Computed values

crystal; space group; system; functional; remark; result
Pb3V10Si3; P-62m; -; r2SCAN; -; ΔE_f 0.06 eV atom⁻¹
InBN2; R-3m; -; r2SCAN; -; hole effective mass (harmonic mean over directions) 0.470 m₀
HfSSe; -; sheet; PBEsol; -; ΔE_f -1.45 eV atom⁻¹
K4Li2AsP; Amm2; +3% biaxial strain in the (001) plane, other dimensions held; HSE06@PBE; -; calculated smallest valence-to-conduction band gap at the same k-point 1.439 eV
γ-TiCu; P4/nmm; -; PBE; -; "ρλ figure of merit for basal-plane transport 9.899 10⁻¹⁶ Ω m²; bulk resistivity × MFP, c direction 14.15 10⁻¹⁶ Ω m²"
Co3Pd3Si2Ge; Pm; -; LDA; -; net magnetic moment μ 0.16 μB/atom
InMgGaO4; R3m; -; r2SCAN; without LO-TO splitting; highest optical phonon frequency at Γ 669 cm^-1
AlBN2; P3m1; external pressure of 4 GPa; PBEsol; -; "lowest optical-branch frequency at the BZ center (negative for an imaginary mode) 301.0 cm^-1; average ε_∞ 4.920"